DFT results

Formula	Symmetry	Theory	Remark	Mean electron effective mass [m_e]
ordered Zn2AsI0.5Br0.5	I-4	TASK	-	0.19
HgZn2S3	R3m	MS0	-	0.14
Cu2ZnBr4	I-42m	vdW-DF-cx	-	0.25
Cu2ZnI4 (copper zinc iodide)	P-42m	r²SCAN	doubtful	0.26
intermetallic Sr2Pb	Fm-3m	TASK	-	0.49
LiScRhSb	F-43m	LDA+SOC	-	0.49
Rb5AuO2Te	P4/mmm	HISS	-	0.89
BeCdZn2S4 (beryllium cadmium zinc sulfide)	I-42m	r²SCAN	-	0.23
RbCu3SSe	P3m1	HSE03	-	0.56
scandium oxysulfide	C2/c	GGA-PBEsol	-	1.17
PTaO4	Amm2	r²SCAN	-	1.35
CsRbAgSb	Ama2	GGA-PBEsol	-	0.59
Li2SiSe3	Cc	GGA-PBEsol	doubtful	0.37
AgSc3As2Se2	P-4m2	r²SCAN+SOC	-	1.43
BaGaAlS4	P4/nbm	HSE	-	0.39
Li2In2SeS3	C2	GGA-PBEsol	-	0.26